Simulation summary

Q: What does SevenNet-0 (machine-learned potential) give for TaW2CN2 (space group Cm)?
A: The bulk elastic modulus is 331 GPa.

Q: What does PBEsol give for VYN2 (space group #166)?
A: The bulk elastic modulus is 238 GPa.